Computed values

C9H10O2 (P21, No. 4); r2SCAN+rVV10; elastic stiffness constant C44: 7.1 GPa; elastic stiffness constant C55: 6.8 GPa; elastic stiffness constant C66: 6.9 GPa; elastic stiffness constant C15: -0.2 GPa; elastic stiffness constant C25: 3.3 GPa; elastic stiffness constant C35: -2.5 GPa
NbMnIr2 (P4/mmm); DFT (r2SCAN); R(450 nm): 58 %; R(550 nm): 58 %; R(633 nm): 58 %; R(650 nm): 58 %
K2USnSe4 (P2/m); r2SCAN+rVV10 shifted to the HSE06 gap; theoretical absorption onset energy minus bandgap: 0.40 eV; direct absorption edge (α = 10 μm⁻¹): 2.34 eV; α at 589 nm (direct transitions only): 2.8 per μm; photovoltaic efficiency limit of a 0.5 μm film from direct optical transitions: 18.9 %
Ag3Au4Ga (Immm, No. 71); DFT (r2SCAN); mean atomic volume: 17.3 Å³/atom